Relaxed structures from a DFT study of interstitial Au at the perfect screw dislocation in Si (Fd-3m)

They can include metastable forms and reference structures, such as a clean host or a free molecule. Learned potentials proposed many of the starting structures, and made any amorphous part.

The defect in the dipole's cell (AuSi576, net moment 1 μB), relaxed in r2SCAN:
577
Lattice="20.3435 -18.8596 1.9249 19.8426 18.8596 -1.9245 0 0 15.3992" pbc="T T T"
Si 28.899 9.811 -0.981
Si 26.669 9.055 -0.764
Si 13.288 8.965 -0.673
Si 24.445 5.925 -0.581
Si 13.281 6.609 -0.619
Si 22.198 9.848 -0.558
Si 24.416 13.01 -0.59
Si 17.764 5.881 -0.467
Si 19.982 6.689 -0.472
Si 19.976 9.046 -0.502
Si 15.507 9.773 -0.542
Si 15.507 12.131 -0.497
Si 22.192 12.207 -0.492
Si 17.723 12.939 -0.436
Si 17.788 3.527 -0.335
Si 17.701 15.294 -0.294
Si 19.911 16.11 -0.285
Si 13.567 -0.452 0.046
Si 15.731 0.366 -0.034
Si 39.042 0.391 0.015
Si 19.839 18.461 -0.036
Si 32.469 0.335 0.109
Si 5.593 0.442 0.084
Si 13.508 -2.811 0.358
Si 5.484 2.787 0.364
Si 34.512 3.484 0.387
Si 24.804 -3.368 0.473
Si 32.283 2.677 0.508
Si 11.322 -3.701 0.64
Si 7.716 3.507 0.616
Si 11.312 -6.02 0.71
Si 7.712 5.881 0.717
Si 27.163 -2.739 0.822
Si 30.021 6.633 0.8
Si 29.156 -9.044 0.945
Si 29.161 -6.683 0.899
Si 30.021 9.001 0.892
Si 9.06 -6.689 1.029
Si 27.809 3.429 0.993
Si 27.807 5.819 1.041
Si 9.934 9.002 1.002
Si 9.929 6.642 1.066
Si 12.175 9.731 1.227
Si 25.552 9.846 1.198
Si 31.391 -5.956 1.254
Si 28.581 -0.756 1.284
Si 23.323 9.064 1.344
Si 25.55 12.212 1.281
Si 31.391 -3.604 1.363
Si 6.764 -2.663 1.375
Si 12.202 2.676 1.353
Si 25.578 2.713 1.415
Si 14.41 5.846 1.352
Si 16.632 6.648 1.435
Si 23.329 6.705 1.357
Si 16.628 9.004 1.397
Si 18.848 9.812 1.425
Si 14.395 12.901 1.43
Si 4.545 -3.486 1.496
Si 14.422 3.487 1.49
Si 21.105 5.91 1.455
Si 18.839 12.167 1.482
Si 21.057 12.973 1.458
Si 33.602 -2.813 1.593
Si 10.281 -0.549 1.604
Si 18.912 2.742 1.62
Si 21.124 3.555 1.577
Si 21.027 15.327 1.611
Si 25.585 0.344 1.681
Si 16.777 -0.429 1.946
Si 23.381 -0.374 1.887
Si 2.188 0.419 1.909
Si 12.401 0.353 1.881
Si 18.981 0.391 1.885
Si 33.574 -0.471 1.972
Si 6.672 -0.339 2.031
Si 35.761 0.363 1.981
Si 19.15 -16.117 2.182
Si 21.363 -15.303 2.204
Si 21.302 -3.531 2.212
Si 16.837 -2.782 2.184
Si 21.347 -12.948 2.335
Si 19.104 -6.691 2.34
Si 14.624 -3.59 2.288
Si 23.514 -2.709 2.284
Si 35.653 2.711 2.265
Si 4.357 3.575 2.291
Si 16.887 -12.211 2.37
Si 23.566 -12.148 2.415
Si 16.884 -9.853 2.419
Si 19.107 -9.048 2.384
Si 14.635 -5.946 2.416
Si 21.324 -5.883 2.36
Si 14.662 -13.015 2.454
Si 23.569 -9.791 2.453
Si 10.156 -2.774 2.508
Si 31.138 3.452 2.541
Si 12.414 -9.102 2.607
Si 25.788 -8.995 2.601
Si 12.419 -6.75 2.621
Si 25.804 -6.643 2.556
Si 8.811 2.866 2.663
Si 31.142 5.824 2.669
Si 28.067 -6.01 2.831
Si 28.125 -3.689 2.775
Si 8.706 0.56 2.937
Si 28.887 2.756 2.949
Si 28.898 9.812 2.865
Si 7.939 -5.868 3.02
Si 26.69 6.64 3.026
Si 7.948 -3.499 3.149
Si 11.061 5.842 3.06
Si 26.679 9.018 3.068
Si 32.534 -6.787 3.168
Si 11.06 3.477 3.189
Si 13.288 6.622 3.246
Si 13.287 8.98 3.198
Si 24.411 13.002 3.244
Si 30.292 -2.83 3.315
Si 28.666 0.447 3.264
Si 24.454 5.903 3.259
Si 19.973 9.039 3.344
Si 15.51 9.776 3.314
Si 22.195 9.842 3.285
Si 24.472 3.544 3.35
Si 17.756 5.873 3.379
Si 19.976 6.683 3.372
Si 15.507 12.132 3.364
Si 22.19 12.199 3.352
Si 17.722 12.942 3.422
Si 34.728 -3.604 3.501
Si 3.393 -2.715 3.48
Si 15.56 2.699 3.469
Si 22.248 2.768 3.512
Si 17.776 3.516 3.508
Si 36.934 -2.785 3.582
Si 17.697 15.298 3.569
Si 19.905 16.114 3.575
Si 3.232 -0.375 3.826
Si 20.096 -0.4 3.83
Si 26.591 -0.433 3.775
Si 36.912 -0.433 3.845
Si 15.6 0.357 3.821
Si 22.284 0.42 3.782
Si 13.376 -0.461 3.927
Si 32.487 0.339 3.946
Si 5.4 0.437 3.903
Si 39.103 0.39 3.864
Si 19.837 18.462 3.86
Si 22.489 -16.091 4.104
Si 18.028 -15.337 4.14
Si 17.959 -3.567 4.124
Si 20.171 -2.75 4.102
Si 13.493 -2.805 4.205
Si 5.469 2.795 4.217
Si 34.517 3.486 4.247
Si 18.01 -12.982 4.275
Si 24.686 -12.932 4.344
Si 20.23 -12.177 4.27
Si 20.223 -9.821 4.313
Si 15.76 -6.727 4.328
Si 22.438 -6.664 4.315
Si 17.98 -5.922 4.257
Si 24.636 -3.514 4.276
Si 30.402 -0.631 4.327
Si 13.532 -12.252 4.423
Si 15.759 -9.085 4.359
Si 22.445 -9.021 4.362
Si 24.66 -5.869 4.428
Si 26.859 -2.732 4.435
Si 32.295 2.674 4.382
Si 26.91 -12.159 4.523
Si 13.538 -9.896 4.488
Si 26.916 -9.806 4.547
Si 11.269 -5.907 4.543
Si 11.26 -3.53 4.453
Si 7.656 3.681 4.505
Si 7.671 5.999 4.588
Si 30.016 6.642 4.652
Si 30.021 9.008 4.736
Si 29.16 -9.109 4.827
Si 29.187 -6.772 4.796
Si 9.054 -6.681 4.882
Si 27.791 5.878 4.944
Si 9.93 6.639 4.926
Si 9.945 8.988 4.876
Si 27.783 3.51 4.969
Si 25.545 9.849 5.02
Si 31.426 -6.06 5.08
Si 12.17 9.758 5.105
Si 25.54 12.209 5.118
Si 31.444 -3.741 5.179
Si 6.774 -2.694 5.194
Si 12.211 2.647 5.232
Si 14.412 5.826 5.205
Si 23.324 6.703 5.19
Si 16.631 9 5.248
Si 23.321 9.061 5.184
Si 4.552 -3.501 5.332
Si 25.558 2.762 5.295
Si 14.432 3.465 5.346
Si 21.101 5.91 5.298
Si 16.632 6.641 5.286
Si 18.852 9.81 5.274
Si 18.848 12.167 5.331
Si 14.391 12.909 5.291
Si 21.066 12.98 5.304
Si 33.613 -2.823 5.436
Si 21.117 3.556 5.416
Si 8.685 0.531 5.458
Si 18.905 2.74 5.461
Si 21.042 15.335 5.456
Si 25.534 0.414 5.642
Si 6.565 -0.372 5.736
Si 16.773 -0.433 5.746
Si 18.959 0.388 5.705
Si 33.66 -0.463 5.774
Si 23.35 -0.384 5.758
Si 2.198 0.42 5.82
Si 35.825 0.36 5.808
Si 12.298 0.321 5.875
Si 19.163 -16.119 6.03
Si 16.83 -2.783 6.024
Si 21.375 -15.309 6.052
Si 14.619 -3.594 6.131
Si 21.28 -3.535 6.07
Si 23.49 -2.722 6.131
Si 35.672 2.704 6.109
Si 4.356 3.577 6.148
Si 21.355 -12.954 6.186
Si 16.883 -12.211 6.222
Si 19.1 -9.05 6.237
Si 19.092 -6.695 6.197
Si 21.31 -5.89 6.214
Si 14.662 -13.016 6.314
Si 23.574 -12.154 6.268
Si 16.879 -9.854 6.273
Si 23.567 -9.799 6.303
Si 14.636 -5.949 6.256
Si 12.409 -9.092 6.429
Si 25.795 -9.024 6.447
Si 12.412 -6.734 6.422
Si 25.79 -6.665 6.391
Si 8.819 2.751 6.373
Si 31.122 3.477 6.399
Si 28.011 -3.541 6.47
Si 10.168 -2.885 6.5
Si 31.138 5.848 6.521
Si 28.021 -5.902 6.604
Si 28.895 9.817 6.713
Si 10.265 -0.58 6.78
Si 30.402 -0.63 6.758
Si 7.923 -5.867 6.873
Si 28.884 2.773 6.905
Si 11.047 5.832 6.912
Si 26.645 6.737 6.87
Si 26.657 9.082 6.913
Si 7.919 -3.501 7.024
Si 30.258 -2.933 7.009
Si 11.03 3.467 7.019
Si 13.293 8.957 7.042
Si 32.518 -6.747 7.065
Si 24.433 5.936 7.109
Si 13.284 6.602 7.09
Si 22.199 9.854 7.126
Si 24.419 13.008 7.094
Si 24.435 3.581 7.209
Si 17.765 5.88 7.23
Si 19.983 6.689 7.221
Si 19.978 9.045 7.193
Si 15.51 9.771 7.163
Si 15.511 12.13 7.213
Si 22.194 12.21 7.199
Si 3.415 -2.713 7.321
Si 15.58 2.705 7.329
Si 17.727 12.938 7.269
Si 34.712 -3.596 7.361
Si 36.918 -2.78 7.443
Si 22.222 2.775 7.361
Si 17.789 3.525 7.361
Si 17.704 15.295 7.411
Si 19.913 16.111 7.418
Si 26.605 -0.401 7.601
Si 22.215 0.423 7.624
Si 13.569 -0.453 7.745
Si 3.369 -0.371 7.692
Si 20.031 -0.401 7.678
Si 36.854 -0.432 7.73
Si 32.403 0.306 7.658
Si 15.733 0.364 7.664
Si 39.047 0.389 7.734
Si 19.835 18.462 7.681
Si 5.593 0.445 7.788
Si 28.705 0.566 7.796
Si 22.487 -16.086 7.967
Si 18.039 -15.335 7.987
Si 17.943 -3.563 7.975
Si 20.151 -2.749 7.956
Si 18.015 -12.981 8.122
Si 20.233 -12.175 8.117
Si 17.969 -5.918 8.111
Si 24.632 -3.504 8.117
Si 13.512 -2.811 8.058
Si 5.484 2.79 8.067
Si 34.518 3.476 8.081
Si 24.691 -12.927 8.206
Si 20.226 -9.82 8.162
Si 15.755 -9.079 8.211
Si 22.446 -9.016 8.211
Si 15.75 -6.722 8.182
Si 22.439 -6.66 8.164
Si 32.297 2.652 8.193
Si 13.526 -12.227 8.272
Si 13.527 -9.863 8.336
Si 24.661 -5.862 8.268
Si 11.325 -3.7 8.339
Si 26.849 -2.699 8.269
Si 7.716 3.511 8.319
Si 26.906 -12.13 8.422
Si 26.912 -9.78 8.424
Si 11.313 -6.019 8.408
Si 7.711 5.887 8.421
Si 30.018 6.679 8.502
Si 29.15 -6.684 8.597
Si 30.027 9.037 8.591
Si 29.15 -9.047 8.656
Si 9.06 -6.684 8.725
Si 9.93 9.017 8.708
Si 27.732 3.713 8.774
Si 27.757 6.027 8.776
Si 9.928 6.651 8.772
Si 31.365 -5.917 8.94
Si 12.167 9.757 8.922
Si 25.544 9.871 8.886
Si 31.337 -3.544 9.05
Si 23.312 6.738 9.038
Si 23.316 9.088 9.033
Si 25.548 12.228 8.973
Si 6.767 -2.664 9.071
Si 12.206 2.673 9.057
Si 25.552 2.811 9.128
Si 14.415 5.841 9.055
Si 16.637 6.646 9.136
Si 16.634 9.003 9.099
Si 18.854 9.81 9.124
Si 14.383 12.916 9.126
Si 4.549 -3.488 9.188
Si 14.427 3.483 9.192
Si 21.099 5.918 9.152
Si 18.845 12.165 9.182
Si 21.063 12.971 9.156
Si 33.568 -2.803 9.284
Si 10.286 -0.548 9.301
Si 18.906 2.743 9.319
Si 21.114 3.563 9.275
Si 21.032 15.325 9.309
Si 25.454 0.447 9.411
Si 33.437 -0.464 9.623
Si 23.301 -0.373 9.578
Si 2.186 0.421 9.62
Si 12.407 0.351 9.583
Si 18.963 0.394 9.599
Si 16.766 -0.429 9.655
Si 6.676 -0.339 9.73
Si 35.669 0.357 9.664
Si 19.157 -16.117 9.885
Si 21.368 -15.301 9.907
Si 21.283 -3.529 9.919
Si 16.843 -2.78 9.893
Si 21.35 -12.945 10.038
Si 19.098 -6.692 10.045
Si 14.629 -3.584 9.991
Si 23.489 -2.707 9.974
Si 35.655 2.709 9.957
Si 4.359 3.582 9.994
Si 14.661 -13.019 10.15
Si 16.885 -12.214 10.068
Si 23.568 -12.141 10.119
Si 16.881 -9.855 10.12
Si 19.103 -9.049 10.086
Si 14.641 -5.939 10.119
Si 21.316 -5.883 10.064
Si 23.569 -9.783 10.155
Si 25.79 -6.622 10.245
Si 10.16 -2.771 10.207
Si 28.699 0.631 10.215
Si 31.153 3.5 10.209
Si 12.42 -9.083 10.307
Si 25.788 -8.977 10.302
Si 12.424 -6.735 10.321
Si 28.011 -3.495 10.334
Si 8.813 2.867 10.363
Si 31.158 5.863 10.357
Si 28.024 -5.862 10.451
Si 8.711 0.561 10.634
Si 28.88 2.915 10.606
Si 28.902 9.839 10.57
Si 7.941 -5.862 10.718
Si 7.951 -3.495 10.847
Si 11.063 5.845 10.758
Si 26.651 6.767 10.753
Si 26.661 9.108 10.785
Si 32.513 -6.752 10.858
Si 11.062 3.479 10.889
Si 24.428 5.983 10.949
Si 13.288 6.629 10.94
Si 13.285 8.99 10.887
Si 24.415 12.998 10.949
Si 30.194 -2.733 10.96
Si 24.427 3.645 11.027
Si 19.975 9.041 11.045
Si 15.51 9.782 11.009
Si 22.197 9.844 10.988
Si 17.759 5.874 11.081
Si 19.977 6.685 11.075
Si 15.502 12.139 11.056
Si 22.192 12.2 11.054
Si 17.72 12.945 11.116
Si 34.713 -3.585 11.189
Si 3.399 -2.72 11.178
Si 15.563 2.7 11.172
Si 22.236 2.79 11.214
Si 17.777 3.518 11.212
Si 36.922 -2.777 11.275
Si 26.722 -0.292 11.255
Si 17.693 15.301 11.259
Si 19.904 16.112 11.27
Si 3.24 -0.378 11.526
Si 20.097 -0.389 11.543
Si 36.838 -0.426 11.539
Si 15.601 0.359 11.531
Si 22.282 0.44 11.496
Si 19.827 18.462 11.544
Si 13.378 -0.458 11.633
Si 5.405 0.438 11.602
Si 39.055 0.39 11.564
Si 30.132 -0.429 11.655
Si 32.352 0.351 11.651
Si 22.492 -16.087 11.809
Si 18.03 -15.338 11.838
Si 17.976 -3.556 11.836
Si 20.193 -2.737 11.824
Si 13.497 -2.8 11.908
Si 5.472 2.797 11.916
Si 34.526 3.498 11.929
Si 18.012 -12.98 11.974
Si 24.69 -12.922 12.047
Si 20.232 -12.169 11.971
Si 20.232 -9.809 12.014
Si 15.77 -6.715 12.032
Si 22.457 -6.636 12.017
Si 17.991 -5.911 11.965
Si 24.658 -3.448 11.969
Si 32.304 2.699 12.048
Si 13.546 -12.228 12.115
Si 15.769 -9.072 12.06
Si 22.455 -8.999 12.064
Si 24.68 -5.817 12.125
Si 26.864 -2.591 12.105
Si 26.913 -12.138 12.224
Si 13.549 -9.876 12.187
Si 26.917 -9.78 12.245
Si 11.274 -5.894 12.245
Si 11.264 -3.521 12.154
Si 7.657 3.686 12.202
Si 7.673 6.005 12.282
Si 30.039 6.675 12.347
Si 29.15 -6.662 12.448
Si 30.034 9.032 12.436
Si 29.146 -9.028 12.502
Si 9.937 9.021 12.547
Si 9.058 -6.661 12.585
Si 27.786 3.641 12.6
Si 27.797 5.973 12.62
Si 9.927 6.664 12.609
Si 31.398 -5.983 12.752
Si 31.415 -3.65 12.807
Si 12.165 9.779 12.783
Si 25.541 9.864 12.757
Si 25.538 12.22 12.839
Si 6.775 -2.695 12.894
Si 12.212 2.647 12.931
Si 25.558 2.898 12.926
Si 14.412 5.83 12.9
Si 23.319 6.716 12.91
Si 16.63 9.002 12.945
Si 23.317 9.071 12.897
Si 4.555 -3.504 13.034
Si 14.432 3.468 13.045
Si 21.099 5.917 13.005
Si 16.633 6.643 12.986
Si 18.852 9.811 12.974
Si 18.846 12.168 13.027
Si 14.383 12.917 12.979
Si 21.066 12.976 13.006
Si 33.597 -2.8 13.12
Si 25.651 0.595 13.127
Si 21.115 3.563 13.126
Si 8.688 0.532 13.155
Si 18.906 2.744 13.167
Si 21.04 15.333 13.154
Si 6.569 -0.372 13.434
Si 23.477 -0.319 13.419
Si 18.974 0.393 13.421
Si 33.532 -0.453 13.49
Si 16.783 -0.428 13.455
Si 2.192 0.418 13.51
Si 35.733 0.363 13.51
Si 12.296 0.322 13.577
Si 19.157 -16.117 13.731
Si 16.837 -2.777 13.729
Si 29.001 0.328 13.741
Si 21.372 -15.306 13.754
Si 14.625 -3.587 13.834
Si 21.353 -3.491 13.789
Si 35.655 2.712 13.806
Si 4.356 3.577 13.845
Si 21.358 -12.947 13.886
Si 16.891 -12.199 13.919
Si 19.116 -9.031 13.938
Si 19.122 -6.671 13.901
Si 21.348 -5.852 13.921
Si 23.586 -2.65 13.861
Si 14.668 -13.004 14.006
Si 23.577 -12.14 13.969
Si 16.892 -9.84 13.973
Si 23.579 -9.779 14.003
Si 14.643 -5.94 13.958
Si 31.169 3.497 14.05
Si 12.42 -9.074 14.129
Si 25.804 -8.989 14.149
Si 12.419 -6.72 14.122
Si 25.81 -6.617 14.093
Si 8.82 2.753 14.068
Si 28.055 -3.436 14.191
Si 10.166 -2.882 14.201
Si 31.159 5.858 14.214
Si 28.028 -5.823 14.308
Si 28.97 2.658 14.329
Si 10.263 -0.577 14.483
Si 7.923 -5.863 14.58
Si 11.045 5.841 14.598
Si 26.67 6.699 14.6
Si 32.505 -6.723 14.733
Si 7.918 -3.498 14.728
Si 30.329 -2.932 14.714
Si 11.029 3.474 14.71
Si 24.457 3.57 14.916
Si 34.707 -3.588 15.044
Si 3.415 -2.717 15.021
Si 15.579 2.708 15.029
Si 36.916 -2.778 15.132
Au 26.913 -0.049 15.065
Si 22.24 2.781 15.061
Si 30.399 -0.689 15.265
Si 22.306 0.431 15.31
Si 3.368 -0.374 15.383
Si 20.095 -0.391 15.374
Si 36.846 -0.428 15.401
Si 22.487 -16.088 15.665
Si 18.03 -15.332 15.686
Si 17.96 -3.554 15.674
Si 20.175 -2.739 15.656
Si 18.017 -12.973 15.821
Si 20.24 -12.161 15.816
Si 17.98 -5.909 15.809
Si 24.692 -12.926 15.903
Si 20.246 -9.797 15.861
Si 15.764 -9.07 15.91
Si 22.474 -8.979 15.911
Si 15.759 -6.714 15.881
Si 22.497 -6.606 15.869
Si 13.541 -12.216 15.968
Si 13.536 -9.854 16.033
Si 24.738 -5.772 15.982
Si 26.908 -12.128 16.118
Si 26.916 -9.777 16.118
